DFT results

optPBE-vdW run on Ca2PdZn4Si3 (space group P-4m2), Sr-for-Ca substitution, on 1 of 8 sublattice sites (remark: doubtful: it includes the strain energy of another functional's geometry) finished: energy of substitution = 0.01 eV
PET-OMAD-S (machine-learned potential) run on Ga2Al6N7P (space group P3m1), Hg-for-Al substitution (site 6 of 6), on 1 of 18 sublattice sites finished: energy of substitution = 4.82 eV
PBEsol run on epsilon-iron monosilicide, Na-for-Fe substitution, on 1 of 16 sublattice sites (remark: doubtful) finished: energy of substitution = 4.08 eV
r²SCAN run on Rb4CdZnSn2 (space group C2/m), Ag-for-Zn substitution, on 1 of 4 sublattice sites finished: energy of substitution = 0.46 eV
WC run on AgAlSnSe4 (space group Imma), P-for-Se substitution (next to 1 Ag, 2 Al and 1 Sn), on 1 of 16 sublattice sites (remark: doubtful: it includes the strain energy of another functional's geometry) finished: energy of substitution = 1.52 eV
r²SCAN run on silver(I) nitrate (AgNO3) (space group P21212), Na-for-Ag substitution, on 1 of 8 sublattice sites finished: energy of substitution = -3.47 eV
PBEsol run on KGaSb4 (space group Pnma), Si-for-Ga substitution, on 1 of 8 sublattice sites (remark: doubtful) finished: energy of substitution = 0.56 eV
HSE06 run on In2Au2Sn3 (space group I4mm), Ag-for-In substitution (12-fold site), on 1 of 10 sublattice sites finished: energy of substitution = 0.18 eV